Simulation summary

With rev-vdW-DF2, we obtain for the dissociation of adsorbed N₂H₄ into adsorbed NH₂NH and H on F-precovered Ir(111) (7.8 F atoms per nm²) (1.03 nm² cell) (remark: the barrier may be too high, as the path starts above the reactants' lowest state) a d_TS(N-H), breaking bond of 1.55 Å, a magnitude of the imaginary frequency at the transition state in the rigid-slab approximation of 1021 cm^-1, a net charge on the adsorbate at the saddle point (Bader partitioning) of 0.28 e and a ZPE correction to E_a,fwd of -0.23 eV.

Calculations on HO₂⁻ oxidation of the germanium–hydrogen bond of GeH₂(GeH₃)-H, a cluster representing germanium, in aqueous medium (3 further explicit waters, etchant at 1 mol/L, one-step oxidation) with ωB97M-V/SMD//B3LYP-D4 (remark: this method missed its lab check) yield an electronic energy of the pre-reaction complex with respect to the separated reactants of -22.1 kJ/mol and an electronic energy of the product complex relative to the isolated reactants of -387.2 kJ/mol.

With RPBE + dilute-defect thermodynamics with r2SCAN vibrations, we obtain for a Reᵢ center in Re₂Al intermetallic in I4/mmm (in an open site, not as a dumbbell, lowest such form found) (remark: not checked against measurements) a log10 of the equilibrium defect concentration per lattice site at 400 °C in the stoichiometric crystal of -54.7, a log10 c_eq (per lattice site) at 400 °C, Al-rich by 0.2 at.% of -57.0 and a log10 c_eq (per lattice site) at 400 °C, Re-rich by 0.2 at.% of -52.4.

Calculations on vacancy-compensated Ba-doped Pca2₁ Hf₀.₂₅Zr₀.₇₅O₂, Ba on 6.25% of cation sites and vacancies on 3.12% of O sites (stress-free, one quasi-random Zr23Hf7Ba2O62 cell, single domain, axis 1 the long one and 3 along the polarization as counted from fluorite) with hybrid DFT (HSE06) (remark: not checked against measurements) yield a d33 of -2.1 pm/V, a d31 of -4.0 pm/V, a d32 of -5.1 pm/V, a d15 of -9.1 pm/V, a d24 of 4.1 pm/V and a clamped-film piezoelectric coefficient d33,f along c of -4.55 pm/V.